Calculated properties

At the LAK on r2SCAN geometries level, a Ga atom (neighbours O at 1.89, 1.92, 1.95 and 2.01 Å; H at 1.67 Å; nearest metal Ga at 3.00 Å; 1.67 Å from the defect) at interstitial H (charge -1; as H on metal; nearest metals Ga at 1.7 Å, Zn at 1.8 Å, Zn at 2.6 Å, In at 3.0 Å and Ga at 3.1 Å) in amorphous InGaZnO₄ cooled from the melt at 270 K/ps (remark: such values missed their lab check; a learned potential made the glass; usually not the lowest form at this charge) shows a quadrupole coupling C_Q of ⁷¹Ga of 19.6 MHz and a field-gradient asymmetry η of 0.64.
At the DFT (r2SCAN) level, a Ga atom (bonded to 4 O; 3.43 Å from the defect) at an O vacancy holding two H (charge 0; as two H on metals; the missing O was bonded to 3 Ga; nearest metals Ga at 2.0 Å, Ga at 2.0 Å, Ga at 2.5 Å, Ga at 3.2 Å and Ga at 3.6 Å) in amorphous In-Ga-O with In:Ga = 1:5 (remark: such values missed their lab check; a learned potential made the glass; the sign means little, as η is near 1) shows a quadrupole coupling C_Q of ⁷¹Ga of 6.9 MHz and a field-gradient asymmetry η of 0.94.
At the DFT (r2SCAN) level, a Ga atom (bonded to 4 O at 1.84 to 1.86 Å) in amorphous InGaZnO_x (In/Ga/Zn molar ratio 2/1/3) (pristine, quenched model 2) (remark: such values missed their lab check; a learned potential made the glass) shows a quadrupole coupling C_Q of ⁷¹Ga of -8.1 MHz and a field-gradient asymmetry η of 0.37.
According to LAK on r2SCAN geometries, a Ga atom (bonded to 4 O; 3.21 Å from the defect) at an O vacancy holding one H (charge +1; as H on metal; the missing O was bonded to 1 In, 1 Ga and 2 Zn; nearest metals Zn at 2.0 Å, Zn at 2.0 Å, In at 2.5 Å, Ga at 2.9 Å and Ga at 3.2 Å) in amorphous In-Ga-Zn oxide (In:Ga:Zn = 3:1:2) (remark: such values missed their lab check; a learned potential made the glass) has a quadrupole coupling C_Q of ⁷¹Ga of 11.0 MHz.
At the DFT (r2SCAN) level, a Ga atom (bonded to 4 O; 3.52 Å from the defect) at an O vacancy holding one H (charge +1; as H on metal; the missing O was bonded to 1 In, 1 Ga and 1 Zn; nearest metals Ga at 1.7 Å, Zn at 1.9 Å, In at 2.9 Å, Zn at 3.5 Å and Ga at 3.5 Å) in amorphous InGaZnO_x (In/Ga/Zn molar ratio 1/2/1) (remark: such values missed their lab check; a learned potential made the glass; includes a lasting rearrangement of the glass) shows a quadrupole coupling C_Q of ⁷¹Ga of 7.9 MHz and a field-gradient asymmetry η of 0.76.
According to HSE06 on r2SCAN geometries, a Ga atom (bonded to 4 O; 2.56 Å from the defect) at interstitial H (charge -1; as H on metal; nearest metals Ga at 1.6 Å, Ga at 2.3 Å, Ga at 2.6 Å, Ga at 2.7 Å and Ga at 3.1 Å) in amorphous Ga2O3 (remark: such values missed their lab check; a learned potential made the glass; usually not the lowest form at this charge; includes a lasting rearrangement of the glass) has a quadrupole coupling C_Q of ⁷¹Ga of -7.5 MHz.
At the DFT (r2SCAN) level, a Ga atom (bonded to 4 O; 3.64 Å from the defect) at interstitial H (charge -1; as H on metal; nearest metals Zn at 1.8 Å, In at 1.8 Å, Ga at 2.6 Å, Zn at 2.9 Å and Zn at 3.0 Å) in amorphous In-Ga-Zn oxide (In:Ga:Zn = 1:3:2) (remark: such values missed their lab check; a learned potential made the glass; usually not the lowest form at this charge) shows a quadrupole coupling C_Q of ⁷¹Ga of 15.4 MHz and a field-gradient asymmetry η of 0.66.
According to DFT (r2SCAN), a Ga atom (bonded to 5 O; 2.71 Å from the defect) at interstitial H (charge +1; as a hydroxyl; nearest metals Ga at 2.5 Å, Ga at 2.5 Å, In at 2.6 Å, Ga at 2.7 Å and In at 3.1 Å) in amorphous InGaZnO_x (In/Ga/Zn molar ratio 2/2/1) (remark: such values missed their lab check; a learned potential made the glass) has a quadrupole coupling C_Q of ⁷¹Ga of 13.9 MHz and a field-gradient asymmetry η of 0.72.
According to DFT (r2SCAN), a Ga atom (neighbours O at 1.81, 1.83 and 1.86 Å; H at 1.66 Å; nearest metal Zn at 3.02 Å; 1.63 Å from the defect) at an O vacancy holding one H (charge +1; as H on metal; the missing O was bonded to 1 In, 1 Ga and 1 Zn; nearest metals Ga at 1.6 Å, Zn at 2.0 Å, In at 2.4 Å, Zn at 3.5 Å and Zn at 3.7 Å) in amorphous In-Ga-Zn oxide (In:Ga:Zn = 2:1:2) (remark: such values missed their lab check; a learned potential made the glass; the sign means little, as η is near 1) has a quadrupole coupling C_Q of ⁷¹Ga of -13.3 MHz and a field-gradient asymmetry η of 0.95.
According to HSE06 on r2SCAN geometries, a Ga atom (bonded to 5 O at 1.83 to 2.23 Å) in amorphous InGaZnO_x (In/Ga/Zn molar ratio 2/1/1) (pristine, quenched model 3) (remark: such values missed their lab check; a learned potential made the glass) has a quadrupole coupling C_Q of ⁷¹Ga of 14.4 MHz.
At the DFT (r2SCAN) level, a Ga atom (bonded to 4 O; 3.38 Å from the defect) at an O vacancy holding one H (charge +1; as H on metal; the missing O was bonded to 3 In; nearest metals In at 2.0 Å, In at 2.2 Å, In at 2.5 Å, Ga at 3.4 Å and In at 3.4 Å) in amorphous In-Ga oxide (In:Ga = 1:1) (remark: such values missed their lab check; a learned potential made the glass) shows a quadrupole coupling C_Q of ⁷¹Ga of 21.9 MHz and a field-gradient asymmetry η of 0.70.
At the LAK on r2SCAN geometries level, a Ga atom (bonded to 5 O at 1.88 to 2.00 Å) in amorphous In-Ga-Zn oxide (In:Ga:Zn = 4:1:1) (defect-free, quenched sample 2) (remark: such values missed their lab check; a learned potential made the glass) shows a quadrupole coupling C_Q of ⁷¹Ga of 7.5 MHz.
At the LAK on r2SCAN geometries level, a Ga atom (bonded to 4 O at 1.80 to 1.89 Å) (the lower in coupling of 2 such) in amorphous Ga-Zn oxide (Ga:Zn = 5:1) (defect-free, quenched sample 2) (remark: such values missed their lab check; a learned potential made the glass) shows a quadrupole coupling C_Q of ⁷¹Ga of -17.0 MHz.
According to HSE06 on r2SCAN geometries, a Ga atom (bonded to 4 O; 2.85 Å from the defect) at interstitial H (charge -1; as a hydroxyl; nearest metals Zn at 2.4 Å, Zn at 2.5 Å, Ga at 2.5 Å, Ga at 2.8 Å and In at 3.2 Å) in amorphous InGaZnO_x (In/Ga/Zn molar ratio 1/1/4) (remark: such values missed their lab check; a learned potential made the glass; it may ionize in a larger cell; metals trap two of the electrons, and in HSE06 such forms are almost never as stable as charge +1; includes a lasting rearrangement of the glass) has a quadrupole coupling C_Q of ⁷¹Ga of -13.2 MHz.